First-principles data

Mg2NiCu (Fm-3m), (110) surface, 6.5 Å film
functional: LDA
surface energy γ: 1.55 J/m^2

TaMoSSe3 (P3m1)
functional: r2SCAN-L
N(E) within ~0.4 eV of EF: 0.353 states/eV per atom

Hf₄C₃S (P6₃/mmc), C_S[0], pure-element reservoirs, 48-atom supercell
functional: r2SCAN+SOC
remark: doubtful: it includes the strain energy of another functional's geometry
energy of formation: 2.39 eV

B₅As₃Sb₂ (C2), Te_Sb, sublattice concentration 1/6
functional: vdW-DF2
theoretical largest Eg near the Fermi energy: 1.167 eV
theoretical HOMO-LUMO energy gap ΔEHL: 0.000 eV